Mn_W–H_ad complex in free-standing monolayer 2H-WSe$_{2}$ / HSE06 (remark: the same atoms are lower as another defect; such sites, shapes and spins missed their lab check) / Bader charge of the Mn atom (charge 0) 1.00 e / distance from the H atom to its nearest neighbour, Se (charge 0) 1.48 Å / height of the H atom above the sheet's outer atomic plane (charge 0) 1.16 Å / Bader charge of the H atom (charge 0) -0.08 e / net spin moment (charge -1) 3 μB / distance from the Mn atom to its nearest neighbour, Se (charge -1) 2.40 Å
orthorhombic ZrO$_{2}$ (Pca2$_{1}$), Mn at an interstitial site (Mn$_\text{i}$) / r2SCAN / Bader charge of the Mn atom (defect charge +4) 1.90 e / Bader charge of the Mn atom (defect charge +1) 1.02 e / Bader charge of the Mn atom (defect charge -1) 0.54 e / Bader charge of the Mn atom (defect charge -2) 0.39 e / Bader charge of the Mn atom (defect charge -3) 0.09 e